Calculated properties

Compound, Symmetry, Method, Minimum optical phonon frequency ω_min at the Γ point (imaginary modes negative) [cm⁻¹]
Na₂TlPSe₄, I-42m, SevenNet-l3i5 (machine-learned potential), 24.39
MnSO4, Cmcm, PET-OMat-S (machine-learned potential), 96.09